PBE run on CaCrO4 [I41/amd], -1.5% biaxial strain in the (001) plane finished: hole mass (harmonic mean over directions) = 4.578 m_e, energy relative to the unstrained cell = 2.944 meV/atom, mean in-plane stress, positive in tension = -2.002 GPa
LDA run on ordered Al₂S₁.₅Se₁.₅ [P2/m] (remark: doubtful) finished: hole mass (harmonic mean over directions) = 0.455 m_e
PBEsol+D3(BJ) run on ordered AlSe₀.₅S₀.₅ [P6̄m2], biaxially strained by +3% in the (0001) plane finished: hole mass (harmonic mean over directions) = 0.399 m_e, energy relative to the unstrained cell = 14.43 meV/atom, mean in-plane stress, positive in tension = 3.470 GPa
r2SCAN run on YAl4N5 [I4/m] finished: hole mass (harmonic mean over directions) = 0.471 m_e
PBE run on HfSiO4 [F-43m], +2% biaxial strain in the (111) plane, other dimensions held (remark: doubtful) finished: hole mass (harmonic mean over directions) = 2.012 m_e
SCAN run on Ba2SnZrO6 [P4/mmm] (remark: doubtful) finished: hole mass (harmonic mean over directions) = 1.186 m_e
WC run on CdSeMoO₆, two-dimensional crystal, biaxial strain ε∥ = +1.5% finished: hole mass (harmonic mean over directions) = 2.045 m_e, energy relative to the unstrained cell = 2.681 meV/atom, mean in-plane stress, positive in tension = 1.811 N/m
r2SCAN run on SnGeSeTe [R3m], +1.12% shear strain between [0001] and [1-100] (remark: doubtful) finished: hole mass (harmonic mean over directions) = 0.114 m_e
PBEsol run on Sr₃Hf₂PbO₉ [P3̄m1] (remark: doubtful) finished: hole mass (harmonic mean over directions) = 1.192 m_e
TPSS run on cubic RbCdF3 [Pm-3m] (remark: doubtful) finished: hole mass (harmonic mean over directions) = 1.037 m_e
RPBE run on Ba₂ZrPbO₆ [P4/mmm] finished: hole mass (harmonic mean over directions) = 1.299 m_e
PBEsol run on ordered RbTa₀.₅Nb₀.₅O₃ [P4/mmm] (remark: doubtful) finished: hole mass (harmonic mean over directions) = 1.415 m_e
PBEsol run on Sc₂Ga₂SbN₅ [I4̄m2] (remark: doubtful: the gap is so narrow that the bands may be inverted) finished: hole mass (harmonic mean over directions) = 1.448 m_e
PBE run on SnSe, two-dimensional crystal (remark: doubtful: the cell's symmetry or starting geometry may have kept it from a lower structure) finished: hole mass (harmonic mean over directions) = 0.090 m_e, mean in-plane Young's modulus of the sheet = 47.46 N/m
PBEsol run on CdInAlO₄ [R3m] finished: hole mass (harmonic mean over directions) = 2.585 m_e
PBEsol run on InGa₄AlP₆ [Cm], biaxially strained by +1% in the (100) plane finished: hole mass (harmonic mean over directions) = 0.264 m_e, energy relative to the unstrained cell = 2.052 meV/atom, mean in-plane stress, positive in tension = 1.651 GPa
PBEsol run on ZrSi₃O₈ [P2/m] finished: hole mass (harmonic mean over directions) = 1.750 m_e
PBEsol run on Ca2SiO4 [P21/c], -4.5% uniaxial strain along [100], other dimensions held (remark: doubtful) finished: hole mass (harmonic mean over directions) = 5.138 m_e
PBE+D3(BJ) run on NaSbTe₂ [P3m1] finished: hole mass (harmonic mean over directions) = 0.157 m_e
PBEsol+D3(BJ) run on Sb₂Se₃ [Pnma], uniaxial strain ε = +1.5% along [010] finished: hole mass (harmonic mean over directions) = 0.384 m_e
LDA run on Pb₉TiO₁₁ [P4], biaxially strained by -2.25% in the (001) plane finished: hole mass (harmonic mean over directions) = 1.702 m_e
mBJ run on Lu₂ScAlO₆ [I4/m] (remark: doubtful) finished: hole mass (harmonic mean over directions) = 1.596 m_e
PBEsol run on Sr2AlNbO6 [P4/mmm] (remark: doubtful) finished: hole mass (harmonic mean over directions) = 1.225 m_e
TPSS run on SnGe2Si2 [Cm] (remark: doubtful: the gap is so narrow that the bands may be inverted) finished: hole mass (harmonic mean over directions) = 0.106 m_e